Simulation summary

Task: estimate the HSE06 result for a neutral Mg vacancy defect (next to 6 Mg and 8 Rh) in Rh<sub>4</sub>TiMg<sub>3</sub> (space group R-3m, rhombohedral) (periodic cell with 32 atoms).
Answer: DOS near E<sub>F</sub> (about ±0.4 eV) 0.349 states/eV per atom

Task: estimate the SOGGA11 result for V substituting for Sn in Au5Sn (space group R32) (1 in 4) (remark: doubtful: the run may have ended in a false, metastable or unconverged electronic or spin state).
Answer: DOS near E<sub>F</sub> (about ±0.4 eV) 0.487 states/eV per atom, total spin magnetic moment of the cell 0.000 μ_B and maximum atom-resolved spin moment 0.000 μ_B

Task: estimate the HSE03 result for Ga on the Si site (site 1 of 4) in Ge<sub>5</sub>Si<sub>4</sub>C (space group Imm2, orthorhombic) (1-in-20 replacement).
Answer: DOS near E<sub>F</sub> (about ±0.4 eV) 0.086 states/eV per atom

Task: estimate the r2SCAN result for Ni<sub>4</sub>Pd<sub>3</sub>PtSi<sub>8</sub> (space group Pm, monoclinic).
Answer: DOS near E<sub>F</sub> (about ±0.4 eV) 0.255 states/eV per atom

Q: What does PBEsol give for a neutral Sb vacancy in Ca5Zn2Sb (space group Fmmm) (32-atom cell)?
A: The DOS near E<sub>F</sub> (about ±0.4 eV) is 0.874 states/eV per atom.

Task: estimate the OFR2 result for Ti substituting for Ir in IrO2 (space group P42/mnm) (1 in 8).
Answer: DOS near E<sub>F</sub> (about ±0.4 eV) 0.432 states/eV per atom

Task: estimate the OFR2 result for In on the Ga site in Ga<sub>2</sub>PdCa<sub>5</sub> (space group Fmmm, orthorhombic) (1-in-8 replacement).
Answer: DOS near E<sub>F</sub> (about ±0.4 eV) 0.754 states/eV per atom

Q: What does r2SCAN+SOC give for Na on the Nb site in Au<sub>2</sub>Nb (space group P6/mmm, hexagonal) (1-in-9 replacement)?
A: The DOS near E<sub>F</sub> (about ±0.4 eV) is 0.380 states/eV per atom.

Q: What does r2SCAN+D3(BJ)-ATM give for Bi on the Si site (site 2 of 2) in MoSi<sub>7</sub>C<sub>8</sub> (space group I-4m2, tetragonal) (1-in-14 replacement)?
A: The DOS near E<sub>F</sub> (about ±0.4 eV) is 0.165 states/eV per atom, the spin polarisation of the electronic states near the Fermi level is 2.63 %, the total spin magnetic moment of the cell is 4.218 μ_B and the maximum atom-resolved spin moment is 1.159 μ_B.

Q: What does HSE06 give for Co on the Ir site (site 1 of 3) in InIr<sub>4</sub>Ca<sub>2</sub>Ge<sub>3</sub> (space group C222, orthorhombic) (1-in-12 replacement)?
A: The DOS near E<sub>F</sub> (about ±0.4 eV) is 0.318 states/eV per atom.

Task: estimate the LDA result for TaZrHf<sub>2</sub>S<sub>8</sub> (space group P2/m, monoclinic).
Answer: DOS near E<sub>F</sub> (about ±0.4 eV) 0.296 states/eV per atom

Task: estimate the PBEsol result for Sr substituting for La in LaRuGeSi2 (space group I4mm) (1 in 9).
Answer: DOS near E<sub>F</sub> (about ±0.4 eV) 0.379 states/eV per atom

Task: estimate the r2SCAN+rVV10 result for a neutral Al vacancy defect (2-fold site) in Al<sub>5</sub>Fe (space group I4/mcm, tetragonal) (periodic cell with 24 atoms).
Answer: DOS near E<sub>F</sub> (about ±0.4 eV) 0.445 states/eV per atom, spin polarisation of the electronic states near the Fermi level -19.95 %, total spin magnetic moment of the cell 5.072 μ_B and maximum atom-resolved spin moment 1.636 μ_B

Q: What does PBEsol give for Ni on the Nb site (7-fold site) in Nb<sub>5</sub>Te<sub>4</sub> (space group I4/m, tetragonal) (1-in-15 replacement)?
A: The DOS near E<sub>F</sub> (about ±0.4 eV) is 0.562 states/eV per atom.

Task: estimate the PBEsol result for Fe on the Mn site in a sheet of CoMn<sub>2</sub>O<sub>6</sub> (16.7% Fe doping) (remark: not the ground state; doubtful: the cells may be in different spin or electronic states, so their differences needn't come from the stated change).
Answer: DOS near E<sub>F</sub> (about ±0.4 eV) 0.492 states/eV per atom, spin polarisation of the electronic states near the Fermi level 24.36 % and total spin magnetic moment of the cell 15.59 μ_B

Task: estimate the rev-vdW-DF2 result for TiSi (space group Cmmm).
Answer: DOS near E<sub>F</sub> (about ±0.4 eV) 0.598 states/eV per atom